DFT results

the transition state for the protolysis reaction AlH(CH3)2 + CH3C(O)OH → Al(CH3C(O)O)(CH3)2 + H2 in the gas phase (reaction path with 2S+1 = 1) was studied in ωB97X-D3(BJ), where its magnitude of the imaginary frequency equals 883 cm-1, its Al-H distance (additional bond between the two reactants) equals 2.18 Å, its Al-H Mayer bond order (additional bond between the two reactants) equals 0.15 and its total Hirshfeld charge on the first reactant's atoms equals -0.02 e. the transition state of the gas-phase reaction Hf(CH3O)3Cp + SiH(OSiH3)3 → HfH(CH3O)2Cp + Si(OCH3)(OSiH3)3 (singlet path, step 1 of 2; second reactant: a molecular model of a hydride; surface modeled: silica) was studied in ωB97X-D3(BJ), where its magnitude of the imaginary frequency equals 50 cm-1 and its total Hirshfeld charge on the first reactant's atoms equals 0.09 e. Within ωB97X-D3(BJ), the transition state of the gas-phase ligand exchange WOCl4 + GeH4 → WH(O)Cl3 + GeH3Cl (singlet path) is found to have a magnitude of the imaginary frequency of 206 cm-1, a W-Ge distance (additional bond between the two reactants) of 3.20 Å, a W-Ge Mayer bond order (additional bond between the two reactants) of 0.17 and a total Hirshfeld charge on the first reactant's atoms of -0.13 e. the transition state for the gas-phase protolysis reaction Ga(C2H5)2Cl + HCl → Ga(C2H5)Cl2 + C2H6 (reaction path with 2S+1 = 1) was studied in ωB97X-D3(BJ), where its magnitude of the imaginary frequency equals 1025 cm-1 and its total Hirshfeld charge on the first reactant's atoms equals 0.04 e. the transition state of the gas-phase oxidative addition Rh(acac)(CO) + H2S → RhH(acac)(SH)(CO) (singlet path; acac: acetylacetonate) was studied in ωB97X-D3(BJ), where its magnitude of the imaginary frequency equals 606 cm-1 and its total Hirshfeld charge on the first reactant's atoms equals 0.11 e. the transition state of the gas-phase reaction CoCp2 + Si(OH)3(Si(OH)3) → Co(Si(OH)3)Cp + Si(OH)3(cyclo[CHCHCHCHCH]) (doublet path, step 2 of 2; second reactant: a molecular model of an oxygen vacancy, which is an Si-Si bond; surface modeled: silica) was studied in ωB97X-D3(BJ) (remark: another of the model's groups binds in the highest saddle, which may lie too low), where its magnitude of the imaginary frequency equals 142 cm-1, its Co-Si distance (additional bond between the two reactants) equals 2.71 Å, its Co-Si Mayer bond order (additional bond between the two reactants) equals 0.22, its total Hirshfeld charge on the first reactant's atoms equals 0.11 e and its net spin population on the first reactant's atoms equals 1.08. the TS of the addition channel leading to W(OH)F5 in the gas-phase reaction of WOF4 with HF (reaction path with 2S+1 = 1) was studied in ωB97X-V, where its magnitude of the imaginary frequency equals 1129 cm-1 and its total Hirshfeld charge on the first reactant's atoms equals 0.00 e. Within ωB97X-D3(BJ), the transition state of the gas-phase protolysis Sn(CH3)4 + HI → Sn(CH3)3I + CH4 (singlet path) is found to have a magnitude of the imaginary frequency of 1130 cm-1 and a total Hirshfeld charge on the first reactant's atoms of 0.27 e. the third activated complex of the reaction in which HCl splits the titanium–oxygen bond of TiF3-OTi(OH)3 (a cluster mimicking TiO2) in aqueous solution (3 further explicit waters, etchant at 1 mol/L, its parts already together, a path on which the metal first binds the new group; at this point: Ti-O breaks) was studied in B3LYP-D4/C-PCM, where its magnitude of the imaginary frequency equals 51 cm-1. Within ωB97X-D3(BJ), the transition state of the gas-phase reaction Ru(C2H5)Cp(CO)2 + SiH3OH → Ru(OSiH3)Cp(CO)2 + C2H6 (singlet path, step 1 of 2; second reactant: a molecular model of a lone silanol, in its smallest model; surface modeled: silica) is found to have a magnitude of the imaginary frequency of 495 cm-1, a Ru-H distance (additional bond between the two reactants) of 1.93 Å, a Ru-H Mayer bond order (additional bond between the two reactants) of 0.17 and a total Hirshfeld charge on the first reactant's atoms of 0.53 e. Within ωB97X-D3(BJ), the transition state of the gas-phase oxidative addition Rh(acac)(cod) + N2H4 → Rh(acac)(NH2)2(cod) (singlet path; acac: acetylacetonate, cod: 1,5-cyclooctadiene) (remark: spin-contaminated) is found to have a magnitude of the imaginary frequency of 648 cm-1, a total Hirshfeld charge on the first reactant's atoms of 0.02 e and a magnitude of the net spin population on the first reactant's atoms of 0.36. Within ωB97X-D3(BJ), the transition state of the gas-phase protolysis WH2Cp2 + HN(CH3)2 → WH(N(CH3)2)Cp2 + H2 (reaction path with 2S+1 = 1) is found to have a magnitude of the imaginary frequency of 609 cm-1 and a total Hirshfeld charge on the first reactant's atoms of -0.08 e.